Calculated properties

Crystal, Case, Method, Remark, Result
an O vacancy with added F near the interface of amorphous HfO2 on amorphous SiO2, 0.8 Å into the amorphous SiO2 from interface 1, DFT-HSE06, one site in one model; not checked against measurements, "Eb(F) referenced to F interstitial 4.8 Å inside a-SiO2, bound > 0, EF = midgap of a-HfO2 2.75 eV; binding energy (positive if bound) relative to interstitial F 4.8 Å into the amorphous SiO2, Fermi level at the CBM of amorphous HfO2 -2.80 eV"
an O vacancy with added F near the interface of amorphous La2O3 on amorphous SiO2, 0.5 Å into the amorphous La2O3 from interface 1, DFT-HSE06, one site in one model; includes a wider rearrangement of the stack; not checked against measurements, "binding energy (positive if bound) relative to interstitial F 4.8 Å into the amorphous SiO2, Fermi level at the CBM of amorphous La2O3 1.19 eV"